Computed values

bare InP(110), O atom (bonded to P and In of the surface; one of 2 alike) of reacted O3 (split into 3 × O (on In and P)), coverage 0.68 per nm² by r2SCAN+rVV10 (remark: other products may be lower) -> O–P bond length to the surface 1.54 Å, O–In bond length to the surface 2.17 Å, vertical distance above the highest heavy atom of the adsorbate-free surface -0.4 Å